DFT results

r2SCAN+U run on RbCr2F6 [I-4m2] finished: energy of formation = -2.9 eV/atom
r2SCAN+U run on strontium vanadium tungsten oxide Sr2VWO6 [I4/m] finished: energy of formation = -2.9 eV/atom
r2SCAN run on NaPt6TlB2 [P6/mmm] finished: energy of formation = -0.4 eV/atom
PBE run on copper chromium chloride CuCrCl3 [R-3c] finished: energy of formation = -0.7 eV/atom